| Crystal | Space group | Method | Result |
|---|---|---|---|
| RbTlSiTeSe2 | C2/m | r2SCAN+rVV10 | EFG tensor eigenvalue Vzz for Si -2.12 ×10²¹ V/m²; electric field gradient asymmetry η at the silicon nucleus 0.99; EFG tensor eigenvalue Vzz for Te -44.3 ×10²¹ V/m²; electric field gradient asymmetry η at the tellurium nucleus 0.68 |
| trigonal Ba3LaTa2O9 | P-3m1 | r2SCAN | average QTAIM atomic volume of Ba 23.5 Å³; average QTAIM atomic volume of La 17.6 Å³; average QTAIM atomic volume of Ta 9.5 Å³; average QTAIM atomic volume of O 14.0 Å³ |
| NiRh5Ga4 | P4/mmm | r2SCAN | density of states at the Fermi level 0.37 per eV per atom |
| rhombohedral Sc8Ge3Se4S | R-3m | r2SCAN | color coordinate L* 69; a* 2; yellowness (b*) 4; CIE 1976 a,b chroma 5 |